Calculated properties

Ca3PBr3 (Pm-3m) by PBEsol+D3(BJ)-ATM → lowest zone-center optical phonon frequency (negative if imaginary) 34.37 cm^-1, mean electronic dielectric constant ε_∞ 5.326, static refractive index n(0) averaged over directions 2.308, refractive index difference n_e − n_o 0.000